DFT (r2SCAN) predicts that a complex of nitrogen in an interstitial position and the carbon self-interstitial (N(i)–C(i)) in 4H-carborundum in P6_3mc, No. 186 (4H polytype, charge +1, Cs symmetry, local vibrational mode: the 4th highest of 5, mainly a stretch of Si-C) (remark: may lie within the host's longitudinal optical band) has an E_kin(atom)/E_kin(mode) for one C at 1.42 Å from the defect C of 0.34, a mode kinetic energy fraction on the defect C of 0.17, a fraction of the mode's kinetic energy on a Si atom 1.71 Å from the defect's C atom of 0.16 and an E_kin(atom)/E_kin(mode) for one C at 1.34 Å from the defect C of 0.08.